{"formula": "Ba2CrNbO6", "sg": "Fm-3m, cubic", "case": "neutral O vacancy, 40-atom supercell", "xc": "r2SCAN+rVV10", "remark": "not the ground state", "calculated gap between the highest occupied and lowest unoccupied levels [eV]": 0.000}
{"formula": "antiperovskite Ba3SnO", "sg": "Pm-3m", "case": "La substituting for Ba, 8.33% La", "xc": "r2SCAN", "calculated gap between the highest occupied and lowest unoccupied levels [eV]": 0.000}
{"formula": "rock-salt magnesium monoxide", "case": "Te-on-Mg substitution, sublattice concentration 1/27", "xc": "PBEsol", "calculated gap between the highest occupied and lowest unoccupied levels [eV]": 1.221}
{"formula": "W3MoS4Se2Te2", "sg": "P3m1", "case": "neutral S vacancy (site 4 of 4), 36-atom cell", "xc": "HSE06", "calculated gap between the highest occupied and lowest unoccupied levels [eV]": 0.055}
{"formula": "H2O3V", "sg": "C2/c, monoclinic", "xc": "r2SCANh", "calculated gap between the highest occupied and lowest unoccupied levels [eV]": 2.338, "highest spin moment of any atom [μB]": 0.816}
{"formula": "ordered Hf0.5Zr0.5Zn", "sg": "P4/mmm, tetragonal", "case": "Na-on-Zr substitution, sublattice concentration 1/8", "xc": "HSE06", "calculated gap between the highest occupied and lowest unoccupied levels [eV]": 0.000}
{"formula": "HfTi3Zn4", "sg": "P4/mmm", "xc": "TPSS", "calculated gap between the highest occupied and lowest unoccupied levels [eV]": 0.000}
{"formula": "HfLa2O5", "sg": "Cmcm, orthorhombic", "case": "neutral Hf vacancy, 48-atom supercell", "xc": "r2SCAN0", "calculated gap between the highest occupied and lowest unoccupied levels [eV]": 2.795, "total magnetic moment per cell [μB]": 4, "highest spin moment of any atom [μB]": 0.754}
{"formula": "Ge5Si11", "sg": "P3m1", "xc": "LDA", "calculated gap between the highest occupied and lowest unoccupied levels [eV]": 0.195, "calculated largest spacing between adjacent energy levels near the Fermi level [eV]": 0.278}
{"formula": "iron trigallide", "sg": "P4_2/mnm, tetragonal", "case": "Re-on-Ga substitution (3-fold site), sublattice concentration 1/24", "xc": "PBEsol", "remark": "doubtful: the moment doesn't fit the electron count, so bands are partly filled on this k-mesh", "calculated gap between the highest occupied and lowest unoccupied levels [eV]": 0.000}
{"formula": "Bi2O9Si3", "sg": "P6_3/m, hexagonal", "case": "Mn-on-Si substitution, sublattice concentration 1/6", "xc": "WC", "calculated gap between the highest occupied and lowest unoccupied levels [eV]": 0.404}
{"formula": "As5Nb2P3Ta2", "sg": "Cm, monoclinic", "xc": "r2SCAN+SOC", "calculated gap between the highest occupied and lowest unoccupied levels [eV]": 0.000}
{"formula": "Cd2HgS2Te", "sg": "I-4m2, tetragonal", "case": "P-on-Te substitution, sublattice concentration 1/5", "xc": "PBEsol", "calculated gap between the highest occupied and lowest unoccupied levels [eV]": 0.000}
{"formula": "ordered PtS0.5Se0.5", "sg": "P-4m2, tetragonal", "case": "neutral Pt vacancy, 32-atom supercell", "xc": "CAM-B3LYP", "calculated gap between the highest occupied and lowest unoccupied levels [eV]": 2.347}
{"formula": "AsGa2InSb2", "sg": "Pm, monoclinic", "case": "neutral Ga vacancy (site 1 of 4), 24-atom supercell", "xc": "r2SCAN", "calculated gap between the highest occupied and lowest unoccupied levels [eV]": 0.000}
{"formula": "chalcopyrite copper gallium ditelluride", "sg": "I-42d, tetragonal", "case": "Ge-on-Ga substitution, 12.5% Ge-doped", "xc": "r2SCAN", "calculated gap between the highest occupied and lowest unoccupied levels [eV]": 0.000}
{"formula": "Br12NiSc7", "sg": "R-3, rhombohedral", "xc": "HSE06", "calculated gap between the highest occupied and lowest unoccupied levels [eV]": 1.106, "highest spin moment of any atom [μB]": 0.546}
{"formula": "AgSeF5", "sg": "Cc", "case": "neutral Se-on-Ag antisite, 28-atom cell", "xc": "SCAN0", "calculated gap between the highest occupied and lowest unoccupied levels [eV]": 3.796, "total magnetic moment per cell [μB]": 3, "highest spin moment of any atom [μB]": 1.797}
{"formula": "InGa3S4", "sg": "R3m", "case": "Sn substituting for Ga (site 1 of 3), 1 in 12", "xc": "LDA", "calculated gap between the highest occupied and lowest unoccupied levels [eV]": 0.000}
{"formula": "HfO8Si2Ti", "sg": "Pm, monoclinic", "case": "N-on-O substitution (site 8 of 8), sublattice concentration 1/32", "xc": "PBEsol", "calculated gap between the highest occupied and lowest unoccupied levels [eV]": 0.807}
{"formula": "In7P2Sb5", "sg": "Cm", "case": "neutral In vacancy (site 7 of 7), 42-atom cell", "xc": "r2SCAN", "calculated gap between the highest occupied and lowest unoccupied levels [eV]": 0.000}
{"formula": "GeSi10Sn", "sg": "P3m1, trigonal", "case": "neutral antisite Ge on the Si sublattice (site 5 of 10), 48-atom supercell", "xc": "r2SCAN", "calculated gap between the highest occupied and lowest unoccupied levels [eV]": 0.114}
{"formula": "Pt3SSe7Ti", "sg": "Cm, monoclinic", "xc": "r2SCAN+D3(BJ)", "calculated gap between the highest occupied and lowest unoccupied levels [eV]": 0.034}
{"formula": "ordered HgS0.6Se0.4", "sg": "C2, monoclinic", "case": "Cl-on-S substitution (site 2 of 2), 16.7% Cl-doped", "xc": "vdW-DF2", "calculated gap between the highest occupied and lowest unoccupied levels [eV]": 0.000}
{"formula": "Ge2SeSn2Te3", "sg": "R3m, rhombohedral", "case": "neutral antisite Se on the Sn sublattice (3-fold site), 32-atom supercell", "xc": "mBEEF", "calculated gap between the highest occupied and lowest unoccupied levels [eV]": 0.000}
{"formula": "Al3In3P2Sb4", "sg": "P1, triclinic", "case": "neutral P vacancy (next to 3 Al and 1 In), 24-atom supercell", "xc": "LDA", "calculated gap between the highest occupied and lowest unoccupied levels [eV]": 0.000}
{"formula": "CdCu2S2Se2Sn", "sg": "Fmm2, orthorhombic", "case": "Bi-on-Se substitution, sublattice concentration 1/8", "xc": "LDA", "calculated gap between the highest occupied and lowest unoccupied levels [eV]": 0.000}
{"formula": "MgGeAs2", "sg": "I-42d", "case": "Pt substituting for Mg, 1 in 8", "xc": "HSE06", "calculated gap between the highest occupied and lowest unoccupied levels [eV]": 0.421}
{"formula": "AlBaFGe", "sg": "P4/nmm, tetragonal", "xc": "optB88-vdW", "calculated gap between the highest occupied and lowest unoccupied levels [eV]": 0.000}
{"formula": "PdSiZr", "sg": "Pnma, orthorhombic", "case": "neutral Ag interstitial, 24-atom supercell", "xc": "HSE06", "calculated gap between the highest occupied and lowest unoccupied levels [eV]": 0.000}
{"formula": "CuH2O5Se", "sg": "P-1, triclinic", "case": "F-on-O substitution (site 5 of 5), sublattice concentration 1/20", "xc": "DD-r2SCANH", "calculated gap between the highest occupied and lowest unoccupied levels [eV]": 3.202, "total magnetic moment per cell [μB]": 3, "highest spin moment of any atom [μB]": 0.827}
{"formula": "TaAs2", "sg": "C2/m", "xc": "HISS", "calculated gap between the highest occupied and lowest unoccupied levels [eV]": 0.000}